First-principles data

K₂NaAg₃C₆ [C2/m, monoclinic] was studied in HSE06, where its calculated E_g (direct) equals 3.418 eV and its reciprocal of the direction-averaged inverse hole effective mass equals 1.268 m_e. Within HSE06, YTaGe [P4/nmm, tetragonal] is found to have a lowest optical-branch frequency at the BZ center (negative for an imaginary mode) of 114.2 cm^-1.